First-principles data

Q: What does DFT-PBEsol give for the (010) face of intermetallic PtAg in Pmmn, orthorhombic (7.1-Å-thick slab)?
A: The density of states N(E) averaged over approximately EF ± 0.2 eV is 0.621 states/eV per atom.

Task: estimate the HISS result for intermetallic Co4PdAl5 in P4/mmm, tetragonal.
Answer: density of states N(E) averaged over approximately EF ± 0.2 eV 0.106 states/eV per atom

Q: What does SCAN+rVV10 give for the (110) face of intermetallic Mg3PdIn in C2/m, monoclinic (8.3-Å-thick slab) (remark: doubtful)?
A: The density of states N(E) averaged over approximately EF ± 0.2 eV is 0.324 states/eV per atom.

Q: What does HSEsol give for Mg4NbPd5 in P4/mmm?
A: The density of states N(E) averaged over approximately EF ± 0.2 eV is 0.313 states/eV per atom.

Q: What does DFT-r2SCAN give for the (110) face of intermetallic MgYPd2 in P4/mmm, tetragonal (7.1-Å-thick slab)?
A: The density of states N(E) averaged over approximately EF ± 0.2 eV is 0.499 states/eV per atom.

Q: What does DFT-r2SCAN give for the (001) surface of MgRuO4 in P2/c (7.6 Å film)?
A: The density of states N(E) averaged over approximately EF ± 0.2 eV is 0.491 states/eV per atom.

Task: estimate the DFT-r2SCAN result for the (110) face of intermetallic MnAu2Ga in Fm-3m, cubic (4.5-Å-thick slab).
Answer: density of states N(E) averaged over approximately EF ± 0.2 eV 0.333 states/eV per atom and largest local magnetic moment (spin contribution) 4.513 μB

Task: estimate the DFT-PBEsol result for a (100) slab of Sc4Ga2O (scandium gallium oxide) (film thickness ~8 Å, plane indexed on the ordered lattice, Lu replacing the outermost Sc atoms).
Answer: density of states N(E) averaged over approximately EF ± 0.2 eV 0.690 states/eV per atom

Q: What does DFT-PBEsol give for the (100) surface of Hf3Se in I-4 (10.8 Å film)?
A: The density of states N(E) averaged over approximately EF ± 0.2 eV is 0.926 states/eV per atom.

Task: estimate the BLYP result for the (11-20) face of intermetallic Mg2Pd3Sn3 in P63/mcm, hexagonal (7.9-Å-thick slab) (remark: doubtful).
Answer: density of states N(E) averaged over approximately EF ± 0.2 eV 0.536 states/eV per atom

Q: What does DFT-HSE06 give for Fe5WSi4 (iron tungsten silicide) in P4/mmm, tetragonal?
A: The density of states N(E) averaged over approximately EF ± 0.2 eV is 0.195 states/eV per atom.

Q: What does DFT-r2SCAN give for Ti3Mo3Ge2Si in P-62m, hexagonal?
A: The density of states N(E) averaged over approximately EF ± 0.2 eV is 0.761 states/eV per atom.

Task: estimate the MGGAC result for the (101) face of intermetallic Hf2Au3 in P4/nmm, tetragonal (10.2-Å-thick slab).
Answer: density of states N(E) averaged over approximately EF ± 0.2 eV 0.558 states/eV per atom

Task: estimate the HISS result for the (100) face of intermetallic V4NiGa in Cmmm, orthorhombic (5.9-Å-thick slab).
Answer: density of states N(E) averaged over approximately EF ± 0.2 eV 0.539 states/eV per atom

Q: What does DFT-r2SCAN give for a (0001) slab of intermetallic Mg6Ir2Rh (film thickness ~8 Å, plane indexed on the ordered lattice, Ag replacing the outermost Mg atoms)?
A: The density of states N(E) averaged over approximately EF ± 0.2 eV is 0.547 states/eV per atom.

Q: What does OFR2 give for intermetallic ScTi2Zn6 in P6/mmm, hexagonal?
A: The density of states N(E) averaged over approximately EF ± 0.2 eV is 0.801 states/eV per atom.

Q: What does DFT-HSE06 give for TaMoSi (tantalum molybdenum silicide) in P-62m, hexagonal?
A: The density of states N(E) averaged over approximately EF ± 0.2 eV is 0.243 states/eV per atom.

Q: What does DFT-PBEsol give for the (110) surface of IrAu8 in I4/mmm (18.2 Å film)?
A: The density of states N(E) averaged over approximately EF ± 0.2 eV is 0.547 states/eV per atom.

Q: What does DFT-PBEsol give for MnCoSn4 in I422?
A: The density of states N(E) averaged over approximately EF ± 0.2 eV is 0.738 states/eV per atom, the degree of spin polarisation around EF is -41.66 % and the largest local magnetic moment (spin contribution) is 2.308 μB.

Q: What does DFT-PBEsol give for the (11-20) face of intermetallic IrRh2CoAl4 in R-3m, rhombohedral (8.3-Å-thick slab)?
A: The density of states N(E) averaged over approximately EF ± 0.2 eV is 0.635 states/eV per atom.

Task: estimate the DFT-r2SCAN result for a (110) slab of intermetallic ScPtGaAl (film thickness ~12 Å, plane indexed on the ordered lattice, Zr replacing the outermost Sc atoms).
Answer: density of states N(E) averaged over approximately EF ± 0.2 eV 0.529 states/eV per atom

Task: estimate the rMS-RPBEl result for BaPtAl2 in Cmcm.
Answer: density of states N(E) averaged over approximately EF ± 0.2 eV 0.558 states/eV per atom

Task: estimate the DFT-HSE06 result for a (001) film of Sc2GaSn3 (about 8 Å thick (on the ordered crystal's own axes), with Al for the outermost Sn) (remark: doubtful).
Answer: density of states N(E) averaged over approximately EF ± 0.2 eV 0.760 states/eV per atom

Q: What does DFT-PBEsol give for the (110) face of intermetallic VRh2Ga in P4/mmm, tetragonal (7.9-Å-thick slab)?
A: The density of states N(E) averaged over approximately EF ± 0.2 eV is 0.823 states/eV per atom.

Q: What does mBEEF give for a (010) slab of InPd4Sb3 (indium palladium antimonide) (film thickness ~11 Å, plane indexed on the ordered lattice, P replacing the outermost Sb atoms)?
A: The density of states N(E) averaged over approximately EF ± 0.2 eV is 0.381 states/eV per atom.

Task: estimate the DFT-PBEsol result for a (11-20) film of Sc4PdZnGa2 (about 9 Å thick ({110} on the underlying cubic axes)).
Answer: density of states N(E) averaged over approximately EF ± 0.2 eV 0.875 states/eV per atom

Task: estimate the EV93 result for the (10-11) face of intermetallic Nb7Rh6 in R-3m, rhombohedral (13.3-Å-thick slab).
Answer: density of states N(E) averaged over approximately EF ± 0.2 eV 1.100 states/eV per atom

Q: What does DFT-HSE06 give for the (100) surface of FeIrPt6 in I4/mmm (3.9 Å film)?
A: The density of states N(E) averaged over approximately EF ± 0.2 eV is 0.559 states/eV per atom and the degree of spin polarisation around EF is -6.51 %.

Task: estimate the DFT-HSE06 result for the (11-20) face of Pt2Zn4AlSi (platinum zinc aluminum silicide) in P-6m2, hexagonal (10.4-Å-thick slab).
Answer: density of states N(E) averaged over approximately EF ± 0.2 eV 0.198 states/eV per atom

Task: estimate the DFT (LDA) result for the (001) face of intermetallic Pd6Al5 in Immm, orthorhombic (19.3-Å-thick slab).
Answer: density of states N(E) averaged over approximately EF ± 0.2 eV 0.395 states/eV per atom

Task: estimate the DFT-PBEsol result for the (010) face of Ca2N2S in C2/c, monoclinic (7.7-Å-thick slab).
Answer: density of states N(E) averaged over approximately EF ± 0.2 eV 0.465 states/eV per atom

Q: What does DFT-r2SCAN give for BaMg2AgZn in I4mm?
A: The density of states N(E) averaged over approximately EF ± 0.2 eV is 0.671 states/eV per atom.